Computed values

| Formula | Symmetry | System | Theory | Remark | Result |
|---|---|---|---|---|---|
| TeSe₂ | R3̄m, No. 166 | electron carriers | HSE06 + spin-orbit coupling | - | thermoelectric power (TEP) at room temperature with doping of 1e+18 per cubic centimetre -195 uV/K; thermoelectric power (TEP) at room temperature with doping of 1e+19 per cubic centimetre -71 uV/K; thermoelectric power (TEP) at room temperature with doping of 1e+20 per cubic centimetre -25 uV/K |
| spinel MnSc₂Se₄ | - | - | r2SCAN | - | F_vib(50 K) 29 meV atom⁻¹; F_vib(100 K) 25 meV atom⁻¹; F_vib(200 K) 5 meV atom⁻¹; F_vib(298 K) -26 meV atom⁻¹; F_vib(600 K) -165 meV atom⁻¹; F_vib(1000 K) -408 meV atom⁻¹ |
| BaAgAuGeS4 | C2 | - | r²SCAN and r²SCAN+rVV10 | - | high-frequency dielectric constant 6.23; ionic contribution to the dielectric constant 5.25; refractive index n 2.50; double refraction 0.232; sub-gap reflectivity R 0.183; electronic contribution to the polarizability 29.1 Å³ per formula unit |
| ZrP₂S₆ | P4₂/m, No. 84 | electron carriers | r²SCAN + spin-orbit coupling | - | (S²σ/τ)_max at room temperature 3.9 ×10¹⁰ W/(m K² s); (S²σ/τ)_max at T = 600 K 10 ×10¹⁰ W/(m K² s); (S²σ/τ)_max at T = 900 K 17 ×10¹⁰ W/(m K² s) |
| Ge2P2S6 | Pc | holes | r²SCAN + spin-orbit coupling | - | thermoelectric power (TEP) at 900 K with doping of 1e+18 per cubic centimetre 747 uV/K; thermoelectric power (TEP) at 900 K with doping of 1e+19 per cubic centimetre 549 uV/K; thermoelectric power (TEP) at 900 K with doping of 1e+20 per cubic centimetre 352 uV/K; thermoelectric power (TEP) at 900 K with doping of 1e+21 per cubic centimetre 159 uV/K |
| tetragonal neodymium vanadate | - | p-type transport | r²SCAN + spin-orbit coupling | - | thermoelectric power (TEP) at 600 K with doping of 1e+18 per cubic centimetre 856 uV/K; thermoelectric power (TEP) at 600 K with doping of 1e+19 per cubic centimetre 658 uV/K; thermoelectric power (TEP) at 600 K with doping of 1e+20 per cubic centimetre 459 uV/K; thermoelectric power (TEP) at 600 K with doping of 1e+21 per cubic centimetre 262 uV/K |
| SrCaTi2O6 | Pmc21 | - | r2SCAN | - | wavenumber of the most intense Raman band 63 cm^-1; percent area of the most intense Raman band 15; scattering efficiency of the strongest Raman line 1300 ×10⁻⁹ per cm per sr; Raman efficiency (total) 8800 ×10⁻⁹ per cm per sr; orientationally averaged clamped-ion permittivity 5.44 |
| Sc₂OSe₂ | C2/m, No. 12 | - | r2SCAN | - | rms displacement of Sc along the a axis at 298 K 0.087 angstrom; rms displacement of Sc along the b axis at 298 K 0.087 angstrom; r.m.s. amplitude of thermal vibration of Sc along the c-axis at T = 298 K 0.089 angstrom; rms displacement of O along the a axis at 298 K 0.087 angstrom; rms displacement of O along the b axis at 298 K 0.105 angstrom; r.m.s. amplitude of thermal vibration of O along the c-axis at T = 298 K 0.090 angstrom |
| NbS₄ | C2/c, No. 15 | - | r²SCAN and r²SCAN+rVV10 | - | high-frequency dielectric constant 7.03; ionic contribution to the dielectric constant 0.43; refractive index n 2.65; double refraction 1.034; sub-gap reflectivity R 0.205; electronic contribution to the polarizability 17.9 Å³ per formula unit |
| AuGeS | Pmn2₁, No. 31 | at 300 K | r2SCAN | metallic, and in good metals electrons carry most of the heat; the lattice part leaves out scattering by electrons, so may be too high | κ_lat 3.2 W/m·K; isotope-pure lattice thermal conductivity (LTC) 3.2 W/m·K; lattice thermal conductivity including grain-boundary scattering (100 nm grains) 2.3 W/m·K; phonon thermal diffusivity Dph 1.7 mm²/s; volumetric heat capacity at constant volume 1.93 MJ/(m³ K); heat-capacity-weighted anharmonic phonon linewidth as a percentage of frequency 2.2 |
| Au₃NbTe₄ | P4̄3m, No. 215 | - | r²SCAN + spin-orbit coupling | The undoped crystal's own electrons and holes change the coefficient by 10 μV/K or more up to 10¹⁸ per cm³ at 900 K, and the second set's often at heavier doping and lower temperature too. Those values hang on the gap, and on giving electrons and holes the same relaxation time. r2SCAN usually makes a gap too narrow. HSE06 gives these bands a gap of 1.46 eV | 600 K conductivity-to-relaxation-time ratio (undoped) 0.00033 ×10¹⁸ per Ω m s; 900 K conductivity-to-relaxation-time ratio (undoped) 0.020 ×10¹⁸ per Ω m s |
| Sr₆Sb₂AsP | P2₁/c, No. 14 | at 300 K | r²SCAN+rVV10 | - | κ_lat 0.68 W/m·K; isotope-pure lattice thermal conductivity (LTC) 0.68 W/m·K; lattice thermal conductivity including grain-boundary scattering (100 nm grains) 0.61 W/m·K; phonon thermal diffusivity Dph 0.62 mm²/s; volumetric heat capacity at constant volume 1.09 MJ/(m³ K); heat-capacity-weighted anharmonic phonon linewidth as a percentage of frequency 3.6 |
| Sr2BiInO6 | P21/c | - | r2SCAN | - | rms displacement of Sr along the a axis at 298 K 0.086 angstrom; rms displacement of Sr along the b axis at 298 K 0.086 angstrom; r.m.s. amplitude of thermal vibration of Sr along the c-axis at T = 298 K 0.087 angstrom; rms displacement of Bi along the a axis at 298 K 0.058 angstrom; rms displacement of Bi along the b axis at 298 K 0.057 angstrom; r.m.s. amplitude of thermal vibration of Bi along the c-axis at T = 298 K 0.057 angstrom |
| molybdic oxide | R3c, No. 161 | at 600 K | r2SCAN | - | frequency at which the normalised accumulated lattice thermal conductivity reaches 50% 94 cm^-1; frequency at which the normalised accumulated lattice thermal conductivity reaches 90% 384 cm^-1 |
| K2Na2CeO4 | C2/m | - | r2SCAN | - | 1D u_rms(K) at 298 K 0.120 angstrom; 1D u_rms(Na) at 298 K 0.108 angstrom; 1D u_rms(Ce) at 298 K 0.078 angstrom; 1D u_rms(O) at 298 K 0.101 angstrom |
| LaB₂C₂ | P4/mbm, No. 127 | p-type transport | r²SCAN + spin-orbit coupling | The undoped crystal's own electrons and holes change the coefficient by 10 μV/K or more up to 10²¹ per cm³ at 300 K, up to 10²¹ at 600 K and up to 10²¹ at 900 K, and the second set's often at heavier doping and lower temperature too. Those values, of which some even have their sign reversed, hang on the overlap, and on giving electrons and holes the same relaxation time. r2SCAN can close a real gap | thermoelectric power (TEP) at room temperature with doping of 1e+18 per cubic centimetre -4 uV/K; thermoelectric power (TEP) at room temperature with doping of 1e+19 per cubic centimetre -4 uV/K; thermoelectric power (TEP) at room temperature with doping of 1e+20 per cubic centimetre -4 uV/K; thermoelectric power (TEP) at room temperature with doping of 1e+21 per cubic centimetre -4 uV/K |